DFT results

monoclinic ZrO2, Ca–N complex (Ca_Zr–N_O), charge +2, spin 1/2, on the O site with 3 Zr at a mean 2.09 Å, about C1 symmetry, nucleus: Zr with 7 O at 2.04 to 2.32 Å, 3.12 Å from the atom with the most spin by HSE (remark: the isotropic part lacks core polarization) => axial ⁹¹Zr hyperfine coupling b (A∥ = a + 2b) -2.20 MHz